Crystal, Symmetry, experimental value, Method, Remark, E_f [eV per atom]
Cs₂Rb₂AgAuP₂, No. 5, -, PET-OMat-S+D3(BJ) (machine-learned potential), -, -0.38
Ir₄Co₆AgRh, No. 42, -, GAM, doubtful: it includes the strain energy of another functional's geometry, 0.20
CaRhP, No. 109, -, DFT (PBEsol), -, -1.03
CsRb4Br5, I4/mmm, -, hybrid DFT (HSE06), -, -1.94
Zr₃Rh₂PdAlIn₂, No. 38, -, MS-B86bl, -, -0.79
Fe₃N₂, No. 62, -, SevenNet-l3i5 (machine-learned potential), -, 0.01
Mg₂Pt₃Al, No. 65, -, SevenNet-0 (machine-learned potential), -, -0.96
LaY₃Ni₄O₁₀, No. 6, -, DFT (PBEsol), -, -2.39
Cs₂IrCl₄I₂, No. 139, -, DFT (r2SCAN), -, -1.31
In₂Ga₂STe₅, No. 8, -, DFT (r2SCAN), -, -0.45
Co₂Cu₂Al, No. 166, -, MACE-MPA-0 (machine-learned potential), -, -0.01
TiTaIr₂, No. 123, -, r2SCAN+SOC, doubtful: it includes the strain energy of another functional's geometry, -0.80
Sr₂CoCuP₂, No. 187, -, MS1, doubtful: it includes the strain energy of another functional's geometry, -0.67
scandium orthophosphate, No. 63, -, DFT (LDA), doubtful: it includes the strain energy of another functional's geometry, -3.24
La2O3, R-3c, "La2O3 (A-type, P-3m1): formation enthalpy = -1793.7 kJ/mol (298 K)", MACE-MPA-0 (machine-learned potential), -, -3.56
Cu2HgSiSeTe3, Cm, -, DFT (LDA), doubtful: it includes the strain energy of another functional's geometry, -0.11
Ca2Fe2P2CN, Imma, -, PET-OMat-S (machine-learned potential), -, -0.65
Ba₆Se₅, No. 12, -, DFT (PBEsol), -, -1.83
NbPd₂, No. 139, -, DFT (LDA), doubtful: it includes the strain energy of another functional's geometry, -0.40
Bi₃SbW₂O₁₂, No. 8, -, DFT (r2SCAN), doubtful: it includes the strain energy of another functional's geometry, -1.82
Ni₂AuCu₈, No. 12, -, MACE-MPA-0 (machine-learned potential), -, 0.00
RbKSe₅, No. 8, -, DFT (r2SCAN), -, -0.69
ordered GaP₀.₅As₀.₅, No. 11, -, hybrid DFT (HSE06), -, -0.32
BaMgAu₂Al₂, No. 164, -, mBEEF, doubtful: it includes the strain energy of another functional's geometry, -0.73